crystal	space group	theory	undoped conductivity over relaxation time (a, 900 K) [×10¹⁸ per Ω m s]	undoped conductivity over relaxation time (b, 900 K) [×10¹⁸ per Ω m s]	undoped conductivity over relaxation time (c, 900 K) [×10¹⁸ per Ω m s]
Ti7Sn3O20	Cmmm, orthorhombic	r2SCAN + SOC	1.2e-05	8.4e-06	1.2e-05